Calculated properties

When the (110) face of Heusler MnRu2Sn (8.7 Å film) is calculated with r2SCAN (remark: not the ground state), the work function is 4.49 eV.
We ran EAM (force field) on the (110) face of CoCuAl2 intermetallic in No. 225 (8.2 Å film) and found that its surface energy is 1.17 J/m2.